r2SCAN with a full core hole run on amorphous InGaZnO4 (cooled at 3 K/ps), O atom (neighbours Ga at 1.98 Å (which has 5 O), In at 2.16 Å (4 O), In at 2.22 Å (6 O), In at 2.32 Å (6 O)), defect-free, quenched sample 2, rearranged to a lower form, 1 eV broadening, energy scale calibrated to ZnO's measured peak (remark: such values missed their lab check; a learned potential made the glass) finished: leading-edge position of the O K-edge XAS at σ_abs = 0.25 Mb = 531.97 eV, E_centroid (O K-edge XAS, 528–548 eV) = 538.06 eV, O K-edge XANES peak energy (peak 1 of 3) = 533.5 eV, O K-edge NEXAFS peak energy (2nd peak out of 3) = 535.2 eV, O K-edge photoabsorption peak location (no. 3 of 3) = 537.4 eV